Calculated properties

Formula	Symmetry	Functional	V/N [Å³ per atom]
InHg2AgS4	I-42m	r²SCAN+rVV10	24.9
marcasite-type manganese diantimonide	-	DFT-r2SCAN	24.3